trigonal SSeSn in #156, 2D sheet, 5-layer slab by DFT (LDA) (remark: doubtful) => valence band maximum below the vacuum level 6.32 eV
4H-SnSe2 in P63mc, sheet, 3 layers by RPBE+D3 => conduction band minimum below the vacuum level 5.24 eV [experiment: SnSe2 (P-3m1): electron affinity 5.18 eV (n-type)]
MnNi2Si, (110) film, about 8 Å thick, with Be for the outermost Mn by DFT (PBE) => average nearest-neighbour interatomic distance 2.334 Å, thickness excluding van der Waals radii 5.863 Å, substituent–host nearest-neighbor distance in the film 2.270 Å
(110)-oriented tetragonal ordered Hf₀.₅Zr₀.₅N surface in #123, slab thickness = 6.9 Å by DFT (PBE) => work function φ 2.30 eV
(112̄0)-oriented rhombohedral In₂S₃ surface in #148, slab thickness = 12.9 Å by DFT (LDA) => average nearest-neighbour interatomic distance 2.477 Å, vertical distance between the film's topmost and bottommost nuclei 12.73 Å, smallest interatomic separation 2.354 Å
2H-S₂Ta by rev-vdW-DF2 (remark: doubtful) => density of states within about 0.4 eV of the Fermi energy 0.615 states/eV per atom
PbCdS2 in R-3m, (11-20) surface, 6.0 Å film by HSE06@PBE => computed E_gap 1.14 eV
monoclinic Cd₂Hg₃S₃Te₃Zn in #8 by DFT (r2SCAN) => smallest interatomic separation 2.322 Å